Computed values

Task: estimate the MACE-MPA-0 (machine-learned potential) result for a two-dimensional (2D) nanosheet of vanadium(III) oxybromide (+1.5% biaxial strain in its plane).
Answer: E(ε) − E(0) 4.423 meV atom⁻¹ and mean in-plane stress (σxx + σyy)/2 (negative in compression) 2.061 N/m

Q: What does DFT-PBEsol give for GePbCSn (P3m1) (+1.5% biaxial strain in the (0001) plane)?
A: The E(ε) − E(0) is 3.902 meV atom⁻¹ and the mean in-plane stress σ∥ (positive = tensile) is 1.880 GPa.